First-principles data

With CCSD(T)//ωB97X-D3(BJ), we obtain for the gas-phase dissociative ionization e⁻ + GaMe(NCO) → Ga(NCO)⁺ + CH3 + 2 e⁻ (remark: not checked against measurements) a thermochemical threshold at 0 K of 10.76 eV.
With CCSD(T)//ωB97X-D3(BJ), we obtain for the loss of H⁻ from BH2(OH) on gas-phase electron attachment to leave neutral BH(OH) (remark: not checked against measurements) a thermochemical threshold at 0 K of 3.70 eV.